Computed values

LDA predicts that a substitutional rhenium impurity at the silicon site (ReSi) in 3C-SiC (1 out of 27) (remark: doubtful: the moment doesn't fit the electron count, so bands are partly filled on this k-mesh) has a net spin moment of the cell of 1.447 μB and a largest spin moment on one atom of 0.880 μB.